Computed values

According to r2SCAN meta-GGA, MgAu3In [P21/m] has a shortest Au–In distance of 2.73 angstrom and a shortest Mg–Au distance of 2.74 angstrom.
At the r2SCAN meta-GGA level, V2MoPt [P4/mmm] shows a shortest V–Mo distance of 2.61 angstrom and a shortest V–Pt distance of 2.70 angstrom.
According to r2SCAN meta-GGA, BaLa(BO3)2 [R-3] has a shortest B–O distance of 1.37 angstrom, a shortest La–O distance of 2.42 angstrom and a shortest Ba–O distance of 2.72 angstrom.
According to r2SCAN meta-GGA, Sc5Ir4Sn [P4/mmm] has a shortest Sc–Ir distance of 2.76 angstrom and a shortest Sn–Sn distance of 3.15 angstrom.
At the r2SCAN meta-GGA level, Y3Pd12Al [P4/mmm] shows a shortest Pd–Al distance of 2.69 angstrom, a shortest Pd–Pd distance of 2.69 angstrom and a shortest Y–Pd distance of 2.88 angstrom.
At the r2SCAN meta-GGA level, RaSrN4 [C2] shows a shortest N–N distance of 1.24 angstrom, a shortest Sr–N distance of 2.52 angstrom and a shortest Ra–N distance of 2.73 angstrom.
According to r2SCAN meta-GGA, Ga (gallium) [P-1] has a shortest Ga–Ga distance of 2.69 angstrom.
At the r2SCAN meta-GGA level, Mg2In12Sn5 [C2/m] shows a shortest In–In distance of 2.99 angstrom, a shortest In–Sn distance of 3.00 angstrom and a shortest Mg–In distance of 3.01 angstrom.